Computed values

| Formula | Space group | Case | Method | Enthalpy of formation [eV per atom] |
|---|---|---|---|---|
| HfVAlC (hafnium vanadium aluminum carbide) | P-3m1 | P-3m1 site ordering, fraction of unlike pairs = 25% | MACE-MPA-0 (machine-learned potential) | -0.6 |
| LuBiGa2O6 | P4/mmm | - | PBEsol | -1.9 |
| Ta₃Fe₂NiC (tantalum iron nickel carbide) | Fd-3m | - | PBE | -0.3 |
| HgSnN₂ (mercury tin nitride) | P-6m2 | - | vdW-DF | 0.9 |
| HfZr3Si4 | Pmmm | - | PBEsol | -0.6 |
| ScAlO₃ (scandium aluminum oxide) | R32 | - | LDA | -3.6 |
| L10 CoNi | P4/mmm | - | PBEsol | 0.0 |
| Zn₃Cd₃S₅Te | P3m1 | - | PET-OMat-S (machine-learned potential) | -0.6 |